Computed values

a-In-Ga-O (cation ratio In:Ga = 1:5), defect-free by LAK on r2SCAN geometries (remark: such values missed their lab check; a learned potential made the glass) => gallium-71 mean absolute C_Q (max of 8 quenched samples) 18.7 MHz, 1σ spread in mean magnitude of C_Q for ⁷¹Ga between 8 independently quenched samples 0.9 MHz